| Compound | Space group | Method | Result | experiment |
|---|---|---|---|---|
| Li₄PbSnO₆ | #5 | r2SCAN | electron density of states mass 0.49 m_e; effective density of conduction states at 300 K 8.6e+18 per cm³; distance to the next conduction band 3.43 eV; hole mass 2.9 m_e; hole density of states mass 6.6 m_e; effective density of valence states at 300 K 4.2e+20 per cm³ | - |
| RbSrCrF₆ | #74 | r2SCAN+U | electron density of states mass 2.6 m_e; effective density of conduction states at 300 K 1.1e+20 per cm³; distance to the next conduction band of its spin 1.12 eV; distance to the conduction bottom of the other spin 1.31 eV; hole density of states mass 27 m_e; effective density of valence states at 300 K 3.5e+21 per cm³ | - |
| CuSeO3 | P21/c | r2SCAN+rVV10 | electron density of states mass 25 m_e; effective density of conduction states at 300 K 3.1e+21 per cm³; distance to the next conduction band of its spin 0.00 eV; hole mass 8.5 m_e; hole density of states mass 9.1 m_e; effective density of valence states at 300 K 6.9e+20 per cm³ | - |
| PbHg₂TeO₆ | #148 | r2SCAN | electron density of states mass 0.50 m_e; effective density of conduction states at 300 K 8.7e+18 per cm³; distance to the next conduction band 1.59 eV; hole mass 1.5 m_e; hole density of states mass 3.5 m_e; effective density of valence states at 300 K 1.6e+20 per cm³ | - |
| Ag₂Te | #164 | r2SCAN+rVV10 | electron density of states mass 0.056 m_e; effective density of conduction states at 300 K 3.3e+17 per cm³; distance to the next conduction band 1.30 eV; hole mass 0.66 m_e; hole density of states mass 2.1 m_e; effective density of valence states at 300 K 7.5e+19 per cm³ | Ag2Te (β, Fm-3m): hole mass = 1.5 m_e |
| C7H7NO5U | P-1 | r2SCAN+rVV10 | electron density of states mass 34 m_e; effective density of conduction states at 300 K 5e+21 per cm³; distance to the next conduction band 0.01 eV; hole mass 3.7 m_e; hole density of states mass 4.2 m_e; effective density of valence states at 300 K 2.1e+20 per cm³ | - |
| LiTlPtF₆ | #163 | r2SCAN | electron density of states mass 15 m_e; effective density of conduction states at 300 K 1.4e+21 per cm³; distance to the next conduction band 0.00 eV; hole mass 2.7 m_e; hole density of states mass 4.9 m_e; effective density of valence states at 300 K 2.8e+20 per cm³ | - |
| CdInVCl6 | C2 | r2SCAN+U+rVV10 | electron density of states mass 1.5 m_e; effective density of conduction states at 300 K 4.6e+19 per cm³; distance to the next conduction band of its spin 1.44 eV; distance to the conduction bottom of the other spin 1.35 eV; hole mass 1.1 m_e; hole density of states mass 0.90 m_e | - |